Computed values

| Compound | Symmetry | Case | Functional | Remark | Result |
|---|---|---|---|---|---|
| wurtzite GaN | - | Re_Ga defect, charge state +2, 2 unpaired electrons, free-carrier scattering neglected, defect concentration 1 × 10²⁰ cm⁻³, directionally averaged | PBEsol (partly with r²SCAN force constants) + T-matrix and Boltzmann transport | the same calculation in r2SCAN missed its lab check on dopants that give free carriers; leaves out scattering by the defect's spin or reorientation; from a small supercell, whose images affect the defect strongly | κL (300 K, defect mass perturbation only) 109 W/m-K |
| 4H-SiC | - | Ru_Si defect, 4H phase, 1×10²⁰ cm⁻³ defects on Si h sites, charge state +1, 1 unpaired spin each, without free-carrier scattering, orientationally averaged | r²SCAN + T-matrix and Boltzmann transport | this method missed its lab check on dopants that give free carriers; leaves out scattering by the defect's spin or reorientation; rough, as its electronic state depends on the k-points; sensitive to a small gap between the defect's levels | κL (300 K, defect mass perturbation only) 184 W/m-K |
| beta-Si3N4 | P63/m | As_Si defect, charge state -3, off-site As (interstitial–vacancy-like), free-carrier scattering neglected, defect concentration 1×10²⁰ cm⁻³, directionally averaged | PBEsol (partly with r²SCAN force constants) + T-matrix and Boltzmann transport | the same calculation in r2SCAN missed its lab check on dopants that give free carriers; the defect's scattering is probably a little low; this method makes the pure crystal's conductivity far too high | LTC at 300 K with the defect modelled solely by changes in interatomic force constants 58.0 W/m-K |
| diamond cubic Si | - | Ba_Si defect, q = +1, S = 1/2, Ba relaxed off-site, no electron-phonon scattering | r²SCAN + T-matrix and Boltzmann transport | this method missed its lab check on dopants that give free carriers; leaves out scattering by the defect's spin or reorientation; rough, as an atom is too loosely held to be harmonic | lattice thermal conductivity κL (300 K, 1e17 defects/cm³) 162 W/m-K; 300 K lattice thermal conductivity at a defect density of 1E18 cm-3 149 W/m-K; lattice thermal conductivity κl (300 K, 1e19 defects/cm³) 104 W/m-K; lattice thermal conductivity at 300 K for a defect concentration of 1 × 10²⁰ cm⁻³ 37.3 W/m-K |
| β-Ga2O3 | - | Pb_Ga defect, octahedral Ga site, +1 charge state, free-carrier scattering neglected, directionally averaged | PBEsol (partly with r²SCAN force constants) + T-matrix and Boltzmann transport | the same calculation in r2SCAN missed its lab check on dopants that give free carriers; the defect's scattering is probably a little low | lattice thermal conductivity κL (300 K, 1e17 defects/cm³) 17.0 W/m-K; 300 K lattice thermal conductivity at a defect density of 1E18 cm-3 16.9 W/m-K; lattice thermal conductivity κl (300 K, 1e19 defects/cm³) 16.2 W/m-K; lattice thermal conductivity at 300 K for a defect concentration of 1 × 10²⁰ cm⁻³ 12.9 W/m-K; κph (T = 300 K, n_def = 1 × 10²¹ cm⁻³) 6.95 W/m-K |
| c-In2O3 | - | Zn_In defect, indium site with C2 site symmetry, charge-neutral, 1 unpaired electron, 1e20 defects per cm³ | r²SCAN + T-matrix and Boltzmann transport | this method missed its lab check; leaves out scattering by the defect's spin or reorientation; the change in the bonds probably reaches beyond the atoms calculated; sensitive to a small gap between the defect's levels | κL (300 K, defect mass perturbation only) 13.2 W/m-K; LTC at 300 K with the defect modelled solely by changes in interatomic force constants 12.2 W/m-K |
| GaInZnO4 | R3m | Sr_In defect, ordered structure, charge state -1, phonon-carrier scattering neglected, directionally averaged | PBEsol (partly with r²SCAN force constants) + T-matrix and Boltzmann transport | the same calculation in r2SCAN missed its lab check on dopants that give free carriers; the defect's scattering is probably a little low; the real, disordered material conducts heat much less well | lattice thermal conductivity κL (300 K, 1e17 defects/cm³) 22.7 W/m-K; 300 K lattice thermal conductivity at a defect density of 1E18 cm-3 22.7 W/m-K; lattice thermal conductivity κl (300 K, 1e19 defects/cm³) 22.6 W/m-K; lattice thermal conductivity at 300 K for a defect concentration of 1 × 10²⁰ cm⁻³ 21.3 W/m-K; κph (T = 300 K, n_def = 1 × 10²¹ cm⁻³) 15.8 W/m-K |
| zincblende InAs | F-43m | Al_i defect, defect charge +3, carrier-phonon scattering not included | r²SCAN + T-matrix and Boltzmann transport | this method missed its lab check on dopants that give free carriers; the defect's scattering is probably a little low; the host's gap nearly or wholly closes in this functional | lattice thermal conductivity κL (300 K, 1e17 defects/cm³) 24.1 W/m-K; 300 K lattice thermal conductivity at a defect density of 1E18 cm-3 23.8 W/m-K; lattice thermal conductivity κl (300 K, 1e19 defects/cm³) 21.1 W/m-K; lattice thermal conductivity at 300 K for a defect concentration of 1 × 10²⁰ cm⁻³ 13.5 W/m-K; κph (T = 300 K, n_def = 1 × 10²¹ cm⁻³) 6.77 W/m-K |
| diamond (C) | - | Fe_i defect, defect charge +2, carrier-phonon scattering not included | HSE06 (partly with r²SCAN force constants) + T-matrix and Boltzmann transport | the same calculation in r2SCAN missed its lab check on dopants that give free carriers; from a small supercell, whose images affect the defect strongly | lattice thermal conductivity κL (300 K, 1e17 defects/cm³) 2560 W/m-K; 300 K lattice thermal conductivity at a defect density of 1E18 cm-3 2270 W/m-K; lattice thermal conductivity κl (300 K, 1e19 defects/cm³) 1240 W/m-K; lattice thermal conductivity at 300 K for a defect concentration of 1 × 10²⁰ cm⁻³ 327 W/m-K |
| zincblende BP | F-43m | Ti_i defect, q = +1, 3 unpaired spins, without phonon-carrier scattering | r²SCAN + T-matrix and Boltzmann transport | this method missed its lab check on dopants that give free carriers; leaves out scattering by the defect's spin or reorientation | lattice thermal conductivity κL (300 K, 1e17 defects/cm³) 471 W/m-K; 300 K lattice thermal conductivity at a defect density of 1E18 cm-3 459 W/m-K; lattice thermal conductivity κl (300 K, 1e19 defects/cm³) 374 W/m-K; lattice thermal conductivity at 300 K for a defect concentration of 1 × 10²⁰ cm⁻³ 183 W/m-K; κph (T = 300 K, n_def = 1 × 10²¹ cm⁻³) 63.8 W/m-K |
| zincblende GaP | F-43m | B_i defect, +1 charge state, 1 × 10²⁰ defects per cm³, excluding phonon scattering by free carriers | HSE06 (partly with r²SCAN force constants) + T-matrix and Boltzmann transport | the same calculation in r2SCAN missed its lab check on dopants that give free carriers; the defect's scattering is probably a little low; from a small supercell, whose images affect the defect strongly | lattice thermal conductivity at 300 K with a boundary scattering length of 20 nm 6.11 W/m-K; lattice thermal conductivity at 300 K with a boundary scattering length of 100 nm 11.6 W/m-K; lattice thermal conductivity at 300 K with a boundary scattering length of 1000 nm 17.6 W/m-K |
| wurtzite AlN | P63mc | Ta on Al's site, charge +1, 1 unpaired electron, no free-carrier scattering, 1e20 defects/cm³, averaged over directions | HSE06 (partly with r²SCAN force constants) + T-matrix and Boltzmann transport | the same calculation in r2SCAN missed its lab check on dopants that give free carriers; the defect's scattering is probably a little low; leaves out scattering by the defect's spin or reorientation; from a small supercell, whose images affect the defect strongly; the force constants are rough | lattice thermal conductivity at 300 K with a boundary scattering length of 20 nm 28.0 W/m-K; lattice thermal conductivity at 300 K with a boundary scattering length of 100 nm 54.6 W/m-K; lattice thermal conductivity at 300 K with a boundary scattering length of 1000 nm 76.2 W/m-K |
| monoclinic ZrO2 | P21/c | Fe_Zr defect, charge state -1, 5 unpaired electrons, free-carrier scattering neglected, defect concentration 1 × 10²⁰ cm⁻³, directionally averaged | PBEsol (partly with r²SCAN force constants) + T-matrix and Boltzmann transport | the same calculation in r2SCAN missed its lab check on dopants that give free carriers; the defect's scattering is probably a little low; leaves out scattering by the defect's spin or reorientation; the host's anharmonic force constants fit less well than usual | lattice thermal conductivity at 300 K with a boundary scattering length of 20 nm 4.69 W/m-K; lattice thermal conductivity at 300 K with a boundary scattering length of 100 nm 6.62 W/m-K; lattice thermal conductivity at 300 K with a boundary scattering length of 1000 nm 8.55 W/m-K |
| alpha-Al2O3 | R-3c | interstitial Fe, neutral, 2 unpaired electrons, 1e20 defects/cm³, averaged over directions | HSE06 (partly with r²SCAN force constants) + T-matrix and Boltzmann transport | the same calculation in r2SCAN missed its lab check; leaves out scattering by the defect's spin or reorientation; may not be converged in the phonon mesh | LTC at 300 K with the defect modelled as massless and altering only the interatomic force constants 26.6 W/m-K |
| rutile GeO2 | - | B_i defect, +3 charge state, 1 × 10²⁰ defects per cm³, excluding phonon scattering by free carriers | HSE06 (partly with r²SCAN force constants) + T-matrix and Boltzmann transport | the same calculation in r2SCAN missed its lab check on dopants that give free carriers; the defect's scattering is probably a little low | lattice thermal conductivity perpendicular to the c axis at 300 K 31.8 W/m-K; c-axis lattice thermal conductivity κL at 300 K 49.2 W/m-K |
| wurtzite BeO | P63mc | B on O's site, charge -3, no free-carrier scattering, averaged over directions | PBEsol (partly with r²SCAN force constants) + T-matrix and Boltzmann transport | the same calculation in r2SCAN missed its lab check on dopants that give free carriers; the defect's scattering is probably a little low | lattice thermal conductivity κL (300 K, 1e17 defects/cm³) 370 W/m-K; 300 K lattice thermal conductivity at a defect density of 1E18 cm-3 362 W/m-K; lattice thermal conductivity κl (300 K, 1e19 defects/cm³) 301 W/m-K; lattice thermal conductivity at 300 K for a defect concentration of 1 × 10²⁰ cm⁻³ 145 W/m-K; κph (T = 300 K, n_def = 1 × 10²¹ cm⁻³) 50.7 W/m-K |
| zinc-blende ZnSe | F-43m | Si on Se's site, neutral, 2 unpaired electrons, 1e20 defects/cm³ | r²SCAN + T-matrix and Boltzmann transport | this method missed its lab check; leaves out scattering by the defect's spin or reorientation; rough, as its electronic state depends on the k-points | lattice thermal conductivity at 300 K with a boundary scattering length of 20 nm 3.25 W/m-K; lattice thermal conductivity at 300 K with a boundary scattering length of 100 nm 5.29 W/m-K; lattice thermal conductivity at 300 K with a boundary scattering length of 1000 nm 7.16 W/m-K |
| cassiterite (SnO2) | - | S_O defect, neutral point defects, number density 1·10²⁰ cm⁻³ | PBEsol (partly with r²SCAN force constants) + T-matrix and Boltzmann transport | the same calculation in r2SCAN missed its lab check | lattice thermal conductivity perpendicular to the c axis at 300 K 25.8 W/m-K; c-axis lattice thermal conductivity κL at 300 K 37.5 W/m-K |
| MgO | Fm-3m | Cu on Mg's site, neutral, 1 unpaired electron, 1e20 defects/cm³ | r²SCAN + T-matrix and Boltzmann transport | this method missed its lab check; leaves out scattering by the defect's spin or reorientation | lattice thermal conductivity at 300 K with a boundary scattering length of 20 nm 17.4 W/m-K; lattice thermal conductivity at 300 K with a boundary scattering length of 100 nm 26.7 W/m-K; lattice thermal conductivity at 300 K with a boundary scattering length of 1000 nm 35.0 W/m-K |